Within transition-state theory on RPBE//r2SCAN+rVV10, the reaction Cl* + H* → HCl(g) (recombinative desorption) at two neighbouring rebonded atoms at a step's foot (Ge-Cl and Ge-H) on Cl-covered Si(001)-(2×1) with rebonded SB step edges, apart from the reacting sites (4.73 nm² slab cell) (remark: r2SCAN+rVV10 missed its lab check on barriers; a state with two lone dangling bonds may have a lower, spin-polarized form; the products lie above the transition state; the saddle may be that of another motion) is found to have a log10(k/s⁻¹) at 400 °C of 2.2, a log10(k/s⁻¹) at 600 °C of 5.0, a log10(k/s⁻¹) at 800 °C of 6.8 and a log10(k/s⁻¹) at 1000 °C of 8.0.

The reaction AsH3(g) → AsH2* + H* (dissociative adsorption) at two bonded surface atoms (bare Si and bare Si) on otherwise H-terminated Si(110) (1.25 nm² slab cell) was studied in transition-state theory on HSE06-D3(BJ)//r2SCAN+rVV10 with a ωB97M-V cluster correction (remark: r2SCAN+rVV10 missed its lab check on barriers), where its log₁₀ of the first-order rate constant for reaction from the adsorbed state, in s⁻¹, at 800 °C equals 10.1 and its log₁₀ of the first-order rate constant for reaction from the adsorbed state, in s⁻¹, at 1000 °C equals 10.5.

Within transition-state theory on rev-vdW-DF2//r2SCAN+rVV10, the reaction O-H* + (O)2AlMe* → (O)3Al* + CH4 (later ligand exchange; following O-H* + AlMe3 → O-AlMe2* + CH4 and then O-H* + O-AlMe2* → (O)2AlMe* + CH4; the grafted Al is bonded to two O and one OH of the surface) on amorphous SiO2 with 4.1×10¹⁴ OH/cm² (1.45 nm² slab cell) (remark: r2SCAN+rVV10 missed its lab check on barriers; one patch of a glass that a learned potential made) is found to have a log10(k/s⁻¹) at 100 °C of 0.5, a log10(k/s⁻¹) at 200 °C of 3.0, a log10(k/s⁻¹) at 300 °C of 4.6 and a log10(k/s⁻¹) at 400 °C of 5.8.